Computed values

We ran HSE06 on r2SCAN geometries on an extra Mg atom in hydrogenated amorphous silicon carbide (SiC:H) with 42% H (charge +2, Fermi level at mid-gap, mean over cells' lowest sites) (remark: not checked against measurements; the glass is a bond-switching model) and found that its E_sol (ref. free Mg atom) is 1.31 eV.
We ran ωB97M-V//ωB97X-D3(BJ) on gas-phase bond cleavage in GaClI⁻ yielding GaI + Cl⁻ (remark: not checked against measurements) and found that its ΔE_diss(0 K) is 1.74 eV.
When an O atom (bonded to 1 In and 2 Ga; 3.81 Å from the defect) at interstitial H (charge -1; as a hydroxyl; nearest metals Ga at 2.3 Å, Ga at 2.8 Å, In at 3.3 Å, In at 3.3 Å and In at 3.6 Å) in melt-quenched amorphous InGaZnO4 (quench rate 270 K/ps) is calculated with HSE06 on r2SCAN geometries (remark: such values missed their lab check; a learned potential made the glass; metals trap two of the electrons, and in HSE06 such forms are almost never as stable as charge +1), the ¹⁷O C_Q is 5.55 MHz.
When an Ar_i center in MgO is calculated with DD-RSH-CAM, the d_min(Ar–Mg), q = 0 is 2.16 Å.
When W solute at the Σ5(001) twist GB in bcc Mo (substituting for Mo, 2.01 solute atoms per nm²) is calculated with r2SCAN meta-GGA (remark: the solute's site lies off the boundary plane), the nearest-neighbour W–Mo spacing (minimum) is 2.69 Å, the Bader charge on the tungsten solute is -0.16 e and the grain boundary expansion relative to the clean boundary, measured along the boundary normal is 0.00 Å.
When AlN:Cr (25 cat%), layered hexagonal structure with the layers fixed flat (stress-free, one quasi-random Al36Cr12N48 cell) is calculated with DFT (PBEsol) (remark: not checked against measurements; a structure has almost no gap, so the k-mesh may be too coarse; an electronic state is unsure), the energy above the wurtzite phase is 46.7 meV per formula unit.
We ran B2GP-PLYP-D3(BJ)//ωB97X-D3(BJ) on the FeBr(CO)4⁻ + Br dissociation channel of electron attachment to an isolated FeBr2(CO)4 molecule (remark: not checked against measurements; the double hybrid and the other functionals disagree) and found that its thermochemical threshold at 0 K is -2.59 eV.
We ran r2SCAN meta-GGA on interstitial O in a stack of monoclinic HfO2(010) between Mo(110) electrodes with 5.6 more O per nm² (1.3 Å from the electrode's outer plane at interface 1, 9.4×10¹³ per cm²) (remark: one site in one model) and found that its ΔN_Bader of the electrode due to the defect (positive for electrons gained) is -0.95, its closest-neighbor bond length of the O atom, to Hf is 1.97 Å and its QTAIM atomic charge of O is -1.22 e.
When Lu,Nb co-doped antipolar orthorhombic Pbca ZrO2 with 12.5% Lu and 12.5% Nb on the cation sites (stress-free, one quasi-random Zr24Lu4Nb4O64 cell) is calculated with r2SCAN+rVV10, the mean net Bader charge of Lu is 2.22 e, the mean net Bader charge of Zr is 2.69 e, the mean net Bader charge of Nb is 2.88 e and the mean net Bader charge of O is -1.33 e.
We ran HSE06 hybrid DFT on C on N's site next to a vacancy of N in BN (space group F-43m) (in its lowest form at each charge) (remark: not checked against measurements) and found that its defect relaxation volume for q = 0 is 0.8 Å3, its biaxial strain coefficient of the defect formation energy ((001) plane, tensile positive), lowest value over all orientations, charge state 0 is -42 meV/%, its largest (most positive or least negative) strain derivative of the formation energy among defect orientations, (001) biaxial tension, q = 0 is -11 meV/%, its lowest slope of formation energy vs. tensile strain among defect orientations, uniaxial stress along [110], charge 0 is -35 meV/% and its rate of change of the formation energy with uniaxial-stress tensile strain along [110], q = 0, highest value over orientations is -6 meV/%.
When Ti on Mo's site beside O on S's site in free-standing monolayer 2H-MoS2 is calculated with r2SCAN+rVV10 + spin-orbit coupling (remark: such values missed their lab check), the ε(+1/0) − Ev is -0.25 eV, the donor ionization energy (+1/0) is 1.98 eV, the (+1/0) charge transition level relative to the vacuum level is -6.38 eV, the acceptor ionization energy (0/-1) is 0.76 eV, the Ec − ε(0/-1) is 0.97 eV and the (0/-1) charge transition level relative to the vacuum level is -5.37 eV.
When the dissociation of gas-phase ZrCl⁺ into Zr⁺ and Cl is calculated with ωB97M-V//ωB97X-D3(BJ) (remark: not checked against measurements; an atom's spin-orbit lowering may be too small), the ΔE_diss(0 K) is 4.67 eV.
When an F atom (in a molecule with no bond to the surface; bonded to H; accepting an H bond from O, donating an H bond to O) of intact adsorbed HF on amorphous SiO2 with 4.1 OH per nm² (coverage 0.69 per nm²) is calculated with r2SCAN+rVV10 (remark: one small patch, and a learned potential made the glass; the surface is metastable, as it has a lower form), the bond distance R(F–H) is 0.96 Å, the r(H···A) as hydrogen-bond acceptor from O–H is 1.70 Å, the H···O hydrogen-bond length (as donor) is 1.59 Å and the z − z(top heavy atom of the adsorbate-free surface) is -0.6 Å.
We ran DFT-LDA on wurtzite GaN doped with 8.33% Lu on the cation sites ((0001) film at +3% biaxial strain, one quasi-random Ga44Lu4N48 cell, uniform polarization reversal through the layered hexagonal structure) (remark: not checked against measurements) and found that its activation barrier for ferroelectric switching is 368.6 meV per formula unit, its ΔE between final and initial polarization states, E_final − E_initial, with dopants kept on their original sites is 0.1 meV per formula unit and its spontaneous polarization Ps (half the switched charge along c) is 118.9 μC/cm².
We ran scalar-relativistic CCSD(T) on an isolated pair of neutral Se and Te atoms (lowest electronic state found, relative to the separate atoms) (remark: not checked against measurements) and found that its pair interaction energy at an interatomic distance of 2.2 Å is -2.745 eV.
When the gas-phase dissociation P(OEt)⁺ → P⁺ + OEt is calculated with ωB97M-V//ωB97X-D3(BJ) (remark: not checked against measurements; a structure keeps a stray imaginary mode), the ΔE_diss(0 K) is 5.96 eV.
We ran ωB97X-D3(BJ) on gaseous SiEtF⁺ (doublet, cation of: ethylfluorosilicon) and found that its Hirshfeld charge of the silicon atom is 0.81 e, its total Hirshfeld charge of the C₂H₅ ligand is 0.28 e, its Hirshfeld charge of the fluorine atom is -0.10 e, its Hirshfeld spin density on Si is 0.64, its Hirshfeld spin population on the ethyl ligand is 0.31 and its Hirshfeld spin density on F is 0.06.
When the reaction AlH* + 2 F* → AlHF2(g) at the added Al atom (originally bonded to 5 F) on α-AlF3(01-12) with a single AlF3 ad-unit (1.92 nm² cell) is calculated with rev-vdW-DF2//r2SCAN+rVV10 (remark: not checked against measurements), the E_des of the etch product is 2.76 eV.
When wurtzite GaN with Be on 8.33% of the cation sites and O on 8.33% of the anion sites (stress-free, one quasi-random Ga44Be4N44O4 cell) is calculated with r2SCAN+rVV10, the mean in-plane Born effective charge of O (plane normal to c) is -2.47 e and the mean Z*∥(O), parallel to c is -2.65 e.
When a surface N atom (bonded to 4 Al; 2.4 Å below the surface's top heavy atom; one of 12 alike) of (0001) face of AlN with three quarters of its outermost aluminum atoms bound to OH and the remainder to H2O is calculated with PBEsol ΔSCF on r2SCAN+rVV10 geometries (remark: its lab check passed, but had no case like this; the slab has an unscreened polarization field; the surface is metastable, as it has a lower form), the nitrogen 1s ionisation energy referred to the vacuum level and calibrated against one measured line is 401.75 eV.
We ran PBEsol + Boltzmann transport on melt-quenched SiC thin film on CsCl-type RuAl(110) (layer of 44 atoms per nm², mean of 2 samples, 101 Å² surface cell) (remark: the same calculation in r2SCAN missed its lab check on pure metals; a learned potential made the layer) and found that its drift-momentum loss fraction 1 − p on electron scattering (specular = 0) is 0.499, its direction-averaged (ρ − ρ_bulk)·d per surface of a thick film is 5.42 μΩ cm nm, its dρ/d(1/t) per surface in the thick-film limit, J ∥ [001] is 2.10 μΩ cm nm and its dρ/d(1/t) per surface in the thick-film limit, J ∥ [1-10] is 8.76 μΩ cm nm.
When the gas-phase dissociation HfFCl2⁺ → HfCl2⁺ + F is calculated with ωB97M-V//ωB97X-D3(BJ) (remark: not checked against measurements), the ΔE_diss(0 K) is 6.45 eV.
We ran ωB97M-V/SMD//B3LYP-D4 with no outer waters on [NbOF3(H2O)2](aq) (distorted octahedral, singlet) and found that its smallest WBI between Nb and a bonded F atom is 0.67, its maximum Nb–F bond order (Wiberg) is 0.71, its Wiberg bond index for Nb–O(oxido) is 1.86, its minimum niobium–water Wiberg bond index is 0.18 and its maximum niobium–water bond order (Wiberg) is 0.30.
We ran HISS on an O vacancy in amorphous In-Zn oxide (In:Zn = 1:3) (153-atom sample no. 4) (remark: a learned potential made the glass; not checked against measurements) and found that its percolation barrier for migration, referenced to the deepest site, charge +2 is 1.21 eV.
We ran LC-ωPBE-D3(BJ)/SMD//B3LYP-D4 with no outer waters on C2H3N4⁻ binding to [Ga(H2O)6]³⁺ in water (giving [Ga(C2H4N4)(OH)(H2O)4]²⁺ + H2O) (ligand, in any protonation state: 3-amino-1,2,4-triazole) (remark: the same calculation in ωB97M-V/SMD missed its lab check; the method's mean absolute error on like measurements is 8.8 log units) and found that its lg K for complex formation at 25 °C is 26.4.
When the reaction Ti(cyclo[CCHCHCHCH])Cl3* → TiCl3* + cyclo[CCHCHCHCH]* on Al-terminated γ-TiAl(110) is calculated with harmonic transition-state theory on optB88-vdW//rev-vdW-DF2 (remark: the same calculation in rev-vdW-DF2 missed its lab check on barriers), the log10(k1/s⁻¹), forward step, T = 200 °C is 7.3, the log10(k1/s⁻¹), forward step, T = 300 °C is 8.3, the log10(k1/s⁻¹), forward step, T = 400 °C is 9.0 and the log10 of the reverse rate coefficient in s⁻¹ per surface site at 300 °C, for unit coverages of the reacting species is 11.7.
We ran r2SCAN+rVV10 on Si2H6 adsorbed on bare Si0.5Ge0.5(100), with buckled dimers (p(2×2)) (coverage 0.82 per nm², intact) (remark: one random arrangement of the alloy; at best metastable, as a reacted form is lower in r2SCAN+rVV10) and found that its distortion energy of the surface on adsorption is 0.08 eV, its adsorbate distortion energy is 0.10 eV, its adsorbate-slab interaction energy, excluding deformation energies is -0.81 eV and its non-local dispersion part of the adsorption energy is -0.28 eV.
When the aqueous cleavage of the Si-O bond of Si(OH)-O at a corner of the cage Si4O6, whose other corners bear H (a cluster model of SiO2) by HF2⁻ (3 further explicit waters, etchant at 1 mol/L, associative path) is calculated with r2SCAN-D4/SMD//B3LYP-D4 (remark: this method missed its lab check), the effective activation Gibbs energy at 25 °C (maximum rise above the lowest preceding minimum, reactants included) is 26.3 kJ mol⁻¹ and the log10(k_Eyring/s⁻¹) per bond at 25 °C with 1 mol/L etchant is 8.2.
When the (O_i + O_i) complex in beta-Ga2O3 (charge +1, spin 1/2, about C1 symmetry, nucleus: Ga with 4 O at 1.79 to 2.03 Å, 2.41 Å from the atom with the most spin) is calculated with DD-PBE0 on HSE06 geometries (remark: this charge is never the stable one), the ⁶⁹Ga quadrupole coupling constant is 72.9 MHz and the spin density integrated over the atom's Voronoi cell is -0.002 electrons.
When the acid dissociation [SbF2(OH)(H2O)2] ⇌ [SbF2(OH)2]⁻ + H2O + H⁺ in aqueous solution is calculated with PBE0-D3(BJ)/SMD//B3LYP-D4 with no outer waters and a literature proton hydration energy (remark: the same calculation in ωB97M-V/SMD missed its lab check; the method's mean absolute error on like measurements is 4.1 log units), the acid dissociation constant (pKa) at 25 °C is 5.1.
We ran HSE06 hybrid DFT on a missing Si atom close to the HfO2/Si(001) heterointerface (1.7 Å into the Si from interface 1, the upper (001) face of Si against HfO2, at a site bonded to 4 Si) (remark: one site in one model; includes a wider rearrangement of the stack; not converged with the cell's size; this method missed its lab check) and found that its vertical trap level ET − EV(Si) for charge +2 → +1 is 0.34 eV, its relaxation energy after the vertical transition from charge +2 to +1 is 0.29 eV and its mass-weighted displacement ΔQ between charge states +2 and +1 is 2.8 amu^½ Å.
We ran PBEsol on HSE06 geometries on an Au_Zn center in ZnO (charge +2, spin 1/2, about Cs symmetry, nucleus: Zn with 4 O at 1.93 to 2.05 Å, 2.03 Å from the atom with the most spin) (remark: the isotropic part lacks core polarization) and found that its ⁶⁷Zn Fermi contact parameter a is -7.36 MHz and its Zn-67 anisotropic HFCC A_dip (A∥ = A_iso + 2A_dip) is 0.51 MHz.